First-principles data

## monoclinic Mg6ZnHg3S2Te8 [Cm, no. 8]
DFT (PBEsol) results
mixing energy relative to Mg3Zn2STe4 and Mg3Hg2STe4 in the R3m structure: 2.790 meV/atom